Simulation summary

Compound & Symmetry & Functional & Remark & Result \\
\hline
ordered Sr0.25Ca0.75MgSi2O6 & P2, monoclinic & r2SCAN meta-GGA & - & volume 11.1 Å³ per atom \\
Si3As4 & I-42m & r2SCAN meta-GGA & - & calculated band gap 0.45 eV \\
PbTe (20-23) & P6_3/mmc, hexagonal & r2SCAN+rVV10 & - & surface energy 0.37 J/m² \\
MoFeLaCaO6 & Pc, monoclinic & r2SCAN+U & - & bulk modulus 179 GPa \\
Bi2O2S & I4/mmm, tetragonal & r2SCAN+rVV10 & - & density 9.16 g/cm³; cohesive energy 3.89 eV/atom \\
Ti2BC & Cmcm, orthorhombic & r2SCAN meta-GGA & - & magnetic moment 0.00 μB per atom \\
MgC2 & P42/mnm & r2SCAN meta-GGA & - & volume 12.7 Å³ per atom \\
POBr2F (20-1) & P2_1/c, monoclinic & r2SCAN+rVV10 & - & surface energy 0.14 J/m² \\
NiFe3Si (201) & P2_13, cubic & r2SCAN meta-GGA & - & surface energy 2.30 J/m² \\
Hf6Co8Be15 & Fm-3m & r2SCAN meta-GGA & - & formation energy -0.21 eV per atom \\
PtSi3P2 & P1, triclinic & HSE06 hybrid DFT & - & volume 17.0 Å³ per atom \\
Cu9Ni2Y3 & Immm, orthorhombic & r2SCAN meta-GGA & - & formation energy -0.19 eV per atom \\
Sn2MgO5 & Cmcm, orthorhombic & HSE06 hybrid DFT & - & formation energy -1.93 eV per atom \\
Cd5Au2Ca & Immm, orthorhombic & r2SCAN meta-GGA & - & density 9.25 g/cm³; energy above competing phases 9 meV/atom; cohesive energy 2.13 eV/atom; states at Fermi level 0.38 per eV per atom \\
Sc8As4Se3 & C2/m, monoclinic & r2SCAN meta-GGA & - & shear modulus 54 GPa; Young's modulus 132 GPa \\
cubic GeV4S8 & - & r2SCAN meta-GGA & not an altermagnet & spin polarisation of a current along its best direction 0.00 %; largest altermagnetic splitting 0.00 eV; mean altermagnetic splitting 0.000 eV \\